Computed values

H-saturated Si(110) (one H per surface Si) after addition of 3.2 H/nm², recoil ejection of H from the surface, momentum imparted along the outward normal to the topmost atom, H, held to the surface by 1 H-Si bond, 1.25 nm² surface cell at 0 K / r2SCAN (remark: Bader's method divides the host's own bonds unreliably) / mean Bader charge on the bonded Si neighbors before the kick 1.93 e